{"formula": "trigonal GaAlAsSb", "sg": "P3m1", "xc": "MS2", "formation energy [eV/atom]": -0.31}
{"formula": "trigonal Hf3S4Te2", "sg": "P-3m1", "xc": "N12", "remark": "doubtful: it includes the strain energy of another functional's geometry", "formation energy [eV/atom]": -1.20}
{"formula": "BaPtTeO6", "sg": "P312", "xc": "MS1", "formation energy [eV/atom]": -1.55}
{"formula": "monoclinic Mg2Cd4S3Se3", "sg": "Cm", "xc": "HSE06", "formation energy [eV/atom]": -0.90}
{"formula": "triclinic Zn6S2Te3Se", "sg": "P1", "xc": "r²SCAN", "formation energy [eV/atom]": -0.72}
{"formula": "orthorhombic Ti2Zn2Sn", "sg": "Cmmm", "xc": "HSE06", "formation energy [eV/atom]": -0.22}
{"formula": "BaCaLa2O5", "sg": "Immm", "xc": "GGA-PBEsol", "formation energy [eV/atom]": -3.07}
{"formula": "cubic perovskite BaCrO3", "sg": "Pm-3m", "xc": "SCAN", "remark": "not the ground state", "formation energy [eV/atom]": -2.67}